DFT results

Formula & Symmetry & Functional & Result \\
\hline
BaTa₄O₆ & P4/mmm & DFT (r2SCAN) & mean Bader basin volume V_Bader of Ba 21.7 Å3; mean Bader basin volume V_Bader of Ta 12.6 Å3; mean Bader basin volume V_Bader of O 11.9 Å3 \\
NaTl₃Os₂O₉ & Cmcm & DFT (r2SCAN) & absolute local spin moment on Os including SOC 0.32 μB \\